Simulation summary

* AgYO2 in P63/mmc, P = 16 GPa: DFT (LDA) V/N 14.0 Å³ per atom